Computed values

Q: What does PBEsol give for HfCrN₂ (P6̄m2) (on the lattice of HfTiN2)?
A: The average nearest-neighbor distance ⟨dNN⟩ is 2.161 Å and the average distance from the Cr site to its 6 nearest neighbors is 2.138 Å.

Task: estimate the MACE-MPA-0 (machine-learned potential) result for Co₄HfNbSi₄ (Cmmm) (+2.4% biaxial strain in the (010) plane, other dimensions held).
Answer: energy difference ΔE with respect to the unstrained lattice 19.50 meV per atom and average in-plane stress (σxx + σyy)/2 (tensile > 0) 9.343 GPa

Q: What does SCAN give for tantalum monophosphide (P6̄m2)?
A: The density of states within about 0.2 eV of the Fermi energy is 0.142 states/eV per atom.

Q: What does GW (G₀W₀@PBE) give for Na₂NiO₂ (Immm)?
A: The calculated minimum direct band gap is 2.689 eV.